DFT results

MgGaCrO4 (space group P4122)
functional: r2SCAN+U
max. atomic moment: 2.42 Bohr magnetons
μ_0M_s: 0.00 T
energy by which FM order is favored over the best competing order: -17 meV per magnetic atom